Simulation summary

| compound | space group | theory | energy of formation [eV per atom] |
|---|---|---|---|
| Sr2Au2Bi | Immm | DFT (PBEsol) | -0.74 |
| Cu₇W₆ | R3̄m, No. 166 | PET-OMat-S (machine-learned potential) | 0.27 |